First-principles data

Crystal & Symmetry & Case & Theory & Remark & Surface energy [J/m2] \\
\hline
SrLaAgIn & F$\bar{4}$3m & (1 1 0) slab, d$_{slab}$ = 11.0 Å & vdW-DF & doubtful: it includes the strain energy of another functional's geometry & 0.74 \\